r²SCAN predicts that Rh3PtSi2 (Pmc2_1) has a d_NN(Rh–Si) of 2.34 Å and a d_NN(Pt–Si) of 2.48 Å.

r²SCAN predicts that LiCuSnS3 (P21/m) has a d_NN(Cu–S) of 2.26 Å, a d_NN(Li–S) of 2.47 Å and a d_NN(Sn–S) of 2.53 Å.

r²SCAN predicts that PuNi5 (P6/mmm) has a nearest-neighbour spacing d(Ni–Ni) of 2.41 Å and a d_NN(Pu–Ni) of 2.80 Å.

r²SCAN gives Hf3Ru (Immm) a d_NN(Hf–Ru) of 2.72 Å.

r2SCAN+rVV10 predicts that RhTe2S6 (C2/m) has a d_NN(Rh–S) of 2.35 Å and a d_NN(Te–S) of 2.49 Å.

r2SCAN+rVV10 gives Ba2CrS4 (Pnma) a d_NN(Cr–S) of 2.14 Å and a d_NN(Ba–S) of 3.13 Å.

r²SCAN gives PdAg6Au5 (Immm) a d_NN(Pd–Au) of 2.85 Å, a nearest-neighbour spacing d(Ag–Ag) of 2.86 Å and a nearest-neighbour spacing d(Au–Au) of 2.87 Å.

r2SCAN+rVV10 predicts that Fr2RbBiCl6 (P2_1/c) has a d_NN(Bi–Cl) of 2.71 Å, a d_NN(Rb–Cl) of 3.13 Å and a d_NN(Fr–Cl) of 3.53 Å.